Computed values

We ran r2SCAN+rVV10 on Th2IrBr2 in R-3m and found that its ε′(633 nm) is 5.9 and its imaginary dielectric function ε_2(633 nm) is 3.3.
We ran r2SCAN on the Sc-Ag-Zn compound Sc2Ag3Zn4 in #164 and found that its ε′(633 nm) is -5.7 and its imaginary dielectric function ε_2(633 nm) is 14.